Computed values

According to r²SCAN+D3(BJ)-ATM, Cs2MoF5 in P4/mmm (+1.5% biaxial strain in the (001) plane) (remark: not the ground state) has a largest spin moment on one atom of 1.948 μB, an energy relative to the unstrained cell of 1.168 meV/atom and a mean in-plane stress, positive in tension of 0.535 GPa.